First-principles data

- trigonal Ca2MnI6 (space group P-31m), 2D sheet, 2 layers: r2SCAN+rVV10 cleaving energy 0.18 J/m^2
- monoclinic Mo2Se3Te (space group Pm), 2D sheet, 3 layers: r2SCAN+D3(BJ) cleaving energy 0.43 J/m^2
- YSiTe3 (space group P-31m), sheet, 3 layers: MACE-MPA-0+D3(BJ) (machine-learned potential) cleaving energy 0.41 J/m^2
- monoclinic ZrV2SnSe8 (space group C2), 2D sheet, 1 layer: rVV10 cleaving energy 0.43 J/m^2
- monoclinic Mo5S6Se4 (space group Cm), 2D sheet, 2 layers: r2SCAN+D3(BJ) cleaving energy 0.46 J/m^2
- monoclinic Ga3SeS2 (space group Cm), 2D sheet, 1 layer: PET-OMAD-S+D3(BJ) (machine-learned potential) cleaving energy 0.46 J/m^2
- rhombohedral TeSe2 (space group R-3m), 2D sheet, 2 layers: r2SCAN+D3(BJ) cleaving energy 0.35 J/m^2
- monoclinic HfSeTe (space group P21/m), 2D sheet, 1 layer: rev-vdW-DF2 cleaving energy 0.30 J/m^2
- monoclinic LiH2N (space group C2/c), 2D sheet, 3 layers: PET-OMAD-S+D3(BJ) (machine-learned potential) cleaving energy 0.38 J/m^2
- monoclinic UB2O6 (space group C2/c), 2D sheet, 1 layer: PBEsol+U+D4 cleaving energy 0.33 J/m^2
- rhombohedral TaSSe (space group R3m), 2D sheet, 1 layer: r2SCAN+D3(BJ) cleaving energy 0.44 J/m^2
- monoclinic In2Te3 (space group C2/m), 2D sheet, 2 layers: rVV10 cleaving energy 0.34 J/m^2
- rhombohedral VCl3 (space group R-3), 2D sheet, 1 layer: rev-vdW-DF2 cleaving energy 0.23 J/m^2
- monoclinic ZrTiI4 (space group Cm), 2D sheet, 2 layers: MACE-MPA-0+D3(BJ) (machine-learned potential) cleaving energy 0.33 J/m^2
- monoclinic ScBi2SbSe6 (space group Cm), 2D sheet, 2 layers: r2SCAN+D3(BJ) cleaving energy 0.34 J/m^2
- InClBr2 (space group P1), sheet, 1 layer: HSE06+D3 cleaving energy 0.12 J/m^2
- ThOI2 (space group R3m), sheet, 1 layer: rVV10 cleaving energy 0.33 J/m^2
- monoclinic In3Ga3S2Te4 (space group Cm), 2D sheet, 1 layer: r2SCAN+D3(BJ) cleaving energy 0.24 J/m^2
- monoclinic InSbS (space group C2/m), 2D sheet, 1 layer: HSE06+D3 cleaving energy 0.21 J/m^2
- monoclinic WMo4S10 (space group Cm), 2D sheet, 1 layer: r2SCAN+D3(BJ) cleaving energy 0.45 J/m^2
- monoclinic MnCoNiSe3 (space group P21/m), 2D sheet, 1 layer: rVV10 (remark: doubtful) cleaving energy 0.49 J/m^2
- monoclinic Nb2Mo3S7Se3 (space group Cm), 2D sheet, 1 layer: rVV10 cleaving energy 0.48 J/m^2
- BiInSb2Te6 (space group Pm), sheet, 2 layers: SevenNet-0+D3(BJ) (machine-learned potential) cleaving energy 0.45 J/m^2
- monoclinic TaMo2S3Se3 (space group Cm), 2D sheet, 1 layer: rVV10 cleaving energy 0.49 J/m^2
- orthorhombic BSe (space group Fmm2), 2D sheet, 2 layers: HSE06+D3 (remark: doubtful: the cell may not be fully relaxed) cleaving energy 0.23 J/m^2
- monoclinic WMoS3Te (space group Pm), 2D sheet, 2 layers: r2SCAN+D3(BJ) cleaving energy 0.46 J/m^2
- Sc4C2F3 (space group P-3m1), sheet, 1 layer: BEEF-vdW cleaving energy 0.22 J/m^2
- rhombohedral Sn2PtS6 (space group R-3), 2D sheet, 1 layer: HSE06+D3 cleaving energy 0.23 J/m^2
- Hf2ZrNbS8 (space group Pm), sheet, 2 layers: rVV10 cleaving energy 0.43 J/m^2
- tetragonal In2PbF4 (space group I4/mmm), 2D sheet, 4 layers: r2SCAN+rVV10 cleaving energy 0.47 J/m^2
- orthorhombic TaO2I (space group Cmcm), 2D sheet, 2 layers: r2SCAN+D3(BJ) cleaving energy 0.27 J/m^2
- monoclinic ZrSn2S5Se (space group Cm), 2D sheet, 2 layers: LDA cleaving energy 0.21 J/m^2